First-principles data

vdW-DF-cx run on PbI2, sheet finished: electron affinity = 3.44 eV
DFT (PBEsol) run on SnCdSSe, sheet finished: electron affinity = 3.74 eV
HSE06@PBE run on PbZrBr6, sheet, -1.5% in-plane biaxial strain finished: electron affinity = 3.50 eV
HSE06 hybrid DFT run on ordered AlSe0.5S0.5, sheet finished: electron affinity = 3.77 eV
SCAN run on ordered GaSe0.75S0.25, sheet finished: electron affinity = 3.61 eV
DFT (PBE) run on GaTe, sheet finished: electron affinity = 3.89 eV
HSE06@PBE run on ZrPtS4, sheet, in-plane uniaxial ε = +2%, ⊥ shortest lattice translation finished: electron affinity = 4.93 eV
DFT-LDA run on ScGeBiTe4, sheet (remark: doubtful) finished: electron affinity = 5.08 eV